compound  system  method  remark  area-normalized excess energy ΔE/2A (average of both faces, relative to the crystal and free NH3 and H2O at 0 K) [J m⁻²]  energy above the monoclinic bulk (space group P21/c), with NH3 and H2O referenced to the free molecules at 0 K [meV per cation]
slab model of the orthorhombic Pca21 Hf0.5Zr0.5O2 (011) surface (free-standing, 8 cation layers)  polar axis c, Hf and Zr in alternate planes, with 1 × (O replaced by NH) on each face per 37 Å² cell  r2SCAN on r2SCAN+rVV10 geometries  not checked against measurements; includes the effect of the field from its faces' net charge; it may have no barrier to the lower form; only metastable  2.255  714.2